First-principles data

With r2SCAN+rVV10, we obtain for RuIrBr₆ in No. 162 a magnetic moment of 0.00 μB/atom. With DFT (r2SCAN), we obtain for BaFeCl₅ in No. 15 a magnetic moment of 0.00 μB/atom. Calculations on Sr₂AsCl in No. 62 with DFT (r2SCAN) yield a magnetic moment of 0.00 μB/atom. With DFT (r2SCAN), we obtain for SrHf₄O₉ in No. 82 a magnetic moment of 0.00 μB/atom. With r2SCAN+U, we obtain for LaFeO₄ in No. 141 (remark: the magnetic order is undecided) a magnetic moment of 0.50 μB/atom. With DFT (r2SCAN), we obtain for TaNbN in No. 157 a magnetic moment of 0.00 μB/atom. With DFT (r2SCAN), we obtain for LiCaNiF₆ in No. 15 (remark: the magnetic order is undecided) a magnetic moment of 0.00 μB/atom. Calculations on Ra₂LaBiO₆ in No. 225 with DFT (r2SCAN) yield a magnetic moment of 0.00 μB/atom. With DFT (r2SCAN), we obtain for NaCd₂ in No. 139 a magnetic moment of 0.00 μB/atom. With r2SCAN+rVV10, we obtain for PdB₂S₄ in No. 136 a magnetic moment of 0.00 μB/atom. Calculations on Ba₃ThSnS₇ in No. 173 with DFT (r2SCAN) yield a magnetic moment of 0.00 μB/atom. With r2SCAN+rVV10, we obtain for TiTaS in No. 129 a magnetic moment of 0.00 μB/atom. Calculations on NaFe₂F₆ in No. 149 with r2SCAN+U (remark: the magnetic order is undecided) yield a magnetic moment of 1.00 μB/atom. Calculations on CaTlSn₂ in No. 123 with DFT (r2SCAN) yield a magnetic moment of 0.00 μB/atom. Calculations on PbSbO₂I in No. 123 with DFT (r2SCAN) yield a magnetic moment of 0.00 μB/atom. With r2SCANh, we obtain for MnTcBr₆ in No. 162 a magnetic moment of 0.25 μB/atom. Calculations on Mn₃OsO₆ in No. 1 with r2SCAN+U yield a magnetic moment of 0.30 μB/atom. Calculations on Zr₇Be₂Te₂ in No. 44 with DFT (r2SCAN) yield a magnetic moment of 0.00 μB/atom. Calculations on K2LiVO4 in I-4 with DFT (r2SCAN) yield a magnetic moment of 0.00 μB/atom. Calculations on Cs₂SbCl₆ in No. 164 with DFT (r2SCAN) yield a magnetic moment of 0.00 μB/atom. Calculations on CsTaO3 in Pm-3m with r2SCANh yield a magnetic moment of 0.00 μB/atom. Calculations on Cu2SnBr6 in R-3 with r2SCAN+rVV10 yield a magnetic moment of 0.00 μB/atom. Calculations on LaSb2 in Cmce with DFT-PBE yield a magnetic moment of 0.00 μB/atom. With DFT (r2SCAN), we obtain for Ba₂MnS₃ in No. 20 a magnetic moment of 0.00 μB/atom.